With PBEsol, we obtain for CuBiO<sub>2</sub> (P2<sub>1</sub>/m) a formation energy of -0.95 eV/atom.
With PET-OMat-S (machine-learned potential), we obtain for Hg<sub>3</sub>Sn<sub>2</sub>S<sub>2</sub>Te<sub>3</sub> (R3m) a formation energy of -0.11 eV/atom.